First-principles data

When Ag2ZnSiS4 (Pc) (+1.5% uniaxial strain along [001]) is calculated with hybrid DFT (HSE06), the calculated band gap is 2.95 eV. Measurements on unstrained Ag2ZnSiS4 (monoclinic, Pc) find a band gap of 3.28 eV (direct).
We ran CHGNet 0.3.0 (machine-learned potential) on Y2VAsO8 (I-4) and found that its volume is 12.2 Å³/atom.
When CaPdSi3 (Cmmm) is calculated with DFT (r2SCAN), the volume is 18.3 Å³/atom.
When Cu9Zn2 (C2/m) is calculated with DFT-PBEsol, the volume is 11.7 Å³/atom.
When Ni2GeO4 (Fd-3m) (under an applied pressure of 7.5 GPa) is calculated with WC, the volume is 9.6 Å³/atom.
We ran PBEsol+DMFT on YPtMn (Pmma) (with the lattice vectors of YNiMn) and found that its largest lasting moment of a d shell in the paramagnet is 0.406 μB, its largest instantaneous moment of a d shell is 1.953 μB and its mass enhancement of the quasiparticles is 1.380.
We ran WC on ScSnIO6 (P312) and found that its energy of formation is -1.52 eV/atom.
When Rb2CuTlF6 (Fm-3m) is calculated with MS1, the net moment is 0.00 μB/atom.
We ran hybrid DFT (HSE06) on KBaAs (F-43m) and found that its calculated smallest direct gap is 1.963 eV, its shear modulus (Hill average) is 12.07 GPa, its Young's modulus (Hill average) is 30.96 GPa, its elastic constant C11 is 45.90 GPa, its elastic constant C12 is 12.69 GPa and its elastic constant C44 is 9.72 GPa.
When TiGaCl6 (R-3) is calculated with SevenNet-0 (machine-learned potential), the bulk modulus is 19 GPa.
When Nb5AlC2 (P-6m2) is calculated with hybrid DFT (HSE06), the calculated band gap is 0.00 eV.
We ran AM05 on La2Mn2CGa2 (C2/m) and found that its net moment is 0.42 μB/atom.
When V2PdPtGe2 (Pmc2_1) is calculated with DFT (r2SCAN) (remark: not the ground state), the net moment is 0.49 μB/atom.
When MgSiB4 (P6/mmm) is calculated with PET-MAD-S 1.6 (machine-learned potential), the bulk modulus is 166 GPa.
When Ag2ReCl6 (Fm-3m) is calculated with HSE12, the onset of strong absorption (10 per μm) is 4.358 eV, the reflectance at 589 nm is 12.11 %, the refractive index at 589 nm is 2.067, the extinction coefficient at 589 nm is 0.000, the refractive index at 193 nm is 2.118 and the extinction coefficient at 193 nm is 0.358.
When InB4N2P3 (R3m) is calculated with r²SCAN+rVV10, the density of states within about 0.2 eV of the Fermi level is 0.114 states/eV per atom.
We ran HSEsol on CuAl2-type Ta2Ni (I4/mcm) and found that its density of states within about 0.2 eV of the Fermi level is 0.684 states/eV per atom.
We ran SevenNet-l3i5 (machine-learned potential) on Ti6CSe2 (C2/m) (biaxial ε∥ = -1.2%, (001) plane) and found that its energy relative to the unstrained cell is 2.360 meV/atom and its mean in-plane stress, positive in tension is -2.058 GPa.
We ran GAM on Hf4InAl (Cmmm) and found that its density of states within about 0.2 eV of the Fermi level is 0.410 states/eV per atom.
When MnRu5Sn6 (C2/m) is calculated with hybrid DFT (HSE06), the density of states within about 0.4 eV of the Fermi level is 0.342 states/eV per atom, the spin polarisation near the Fermi level is -26.37 % and the largest spin moment on one atom is 4.108 μB.
When YSc4Ir5 (P4/mmm) (+1.6% biaxial strain in the (001) plane) is calculated with DFT (r2SCAN), the calculated band gap is 0.00 eV.
We ran hybrid DFT (HSE06) on Cu2CoCrO4 (P-3m1) (↑↑↓ spin order) and found that its calculated band gap is 2.48 eV.
When BiTaS4 (P2/m) is calculated with DFT (LDA), the lowest optical phonon at the zone centre (negative if imaginary) is -58.02 cm⁻¹.
We ran MACE-MPA-0 (machine-learned potential) on Ba2CPNIBr (Pm) and found that its energy of formation is -1.24 eV/atom.